Calculated properties

W2TeSe3, sheet; Stillinger-Weber (force field); frequency of the lowest Γ-point optical mode (negative values denote imaginary frequencies): 106.6 cm-1
wurtzite ZnS [P63mc], started as wurtzite; PET-MAD-S 1.6 (machine-learned potential); ΔE_f: -1.02 eV/atom; vs lab value: ZnS (cubic, F-43m): formation enthalpy = -205.2 kJ/mol, or -1.063 eV/atom (298 K)
AlGa2In3Sb6 [C222]; r2SCAN; G_VRH: 27.21 GPa; E_VRH: 68.76 GPa; Poisson's ratio ν_H in the Hill approximation: 0.264; Vickers hardness (empirical model): 4.108 GPa; polycrystalline P-wave velocity: 3.975 km s⁻¹
MgPb2SSe2 [Immm]; PBEsol; ΔE_f: -0.75 eV/atom